Q: What does r2SCAN give for Ca$_{2}$Mg$_{3}$Pt$_{2}$ (space group C2/m, No. 12)?
A: The Re ε$_{r}$ at 633 nm wavelength is -13 and the imaginary part of the dielectric function at 633 nm is 10.

Q: What does r2SCAN+rVV10 give for AgSb$_{3}$ (space group R-3m, No. 166)?
A: The V$_{zz}$ at the Ag nucleus is 0.97 ×10²¹ V/m² and the EFG asymmetry parameter η at the Ag site is 0.00.

Task: estimate the HSE06 result for MgNi$_{3}$Sn$_{2}$ (space group P6/mmm, No. 191).
Answer: theoretical band gap E$_{g}$ 0.0 eV

Task: estimate the r2SCAN+rVV10 result for La3FeBi (space group Pm-3m).
Answer: theoretical band gap E$_{g}$ 0.0 eV